When C10H6I6N2O2 (No. 2) is calculated with SevenNet-0+D3(BJ) (machine-learned potential) (remark: doubtful: it relaxed to a cell whose proportions differ from the given one's by over 8%), the bulk modulus is 12 GPa.
We ran PET-MAD-S 1.6 (machine-learned potential) on MnP-type zirconium monotelluride (+4.5% shear strain between [010] and [001]) and found that its energy relative to the unstrained cell is 5.974 meV/atom and its shear stress is 1.705 GPa.